| Formula | System | Functional | Mean Bader charge of Sr [e] | Mean Bader charge of Hf [e] | Mean Bader charge of O [e] |
|---|---|---|---|---|---|
| orthorhombic Pbca (antipolar) HfO₂ doped with Sr at a 3.12% cation-site fraction and O-deficient through 1.56% compensating and 1.56% uncompensated O-site vacancies | fully relaxed Hf₃₁SrO₆₂ supercell, one special quasi-random structure | r2SCAN+rVV10 | 1.60 | 2.69 | -1.37 |